monoclinic La2Pd2Ga (C2/m) | r²SCAN | ε2^inter(0.5 eV): 81 | ε2^inter(0.75 eV): 60 | ε2^inter(1 eV): 45 | ε2^inter(1.25 eV): 35 | ε2^inter(1.5 eV): 24 | ε2^inter(2 eV): 13
orthorhombic TiPd2Pt3 (Cmmm) | r²SCAN | ε2^inter(3 eV): 22 | ε2^inter(5 eV): 5.5
Ru2FeGa (Fm-3m) | r²SCAN | ε2^inter(0.5 eV): 45 | ε2^inter(0.75 eV): 32 | ε2^inter(1 eV): 29 | ε2^inter(1.25 eV): 32 | ε2^inter(1.5 eV): 38 | ε2^inter(2 eV): 33
monoclinic Ag2Au5Al2 (C2/m) | r²SCAN | ε2^inter(0.5 eV): 74 | ε2^inter(0.75 eV): 69 | ε2^inter(1 eV): 48 | ε2^inter(1.25 eV): 30 | ε2^inter(1.5 eV): 21 | ε2^inter(2 eV): 14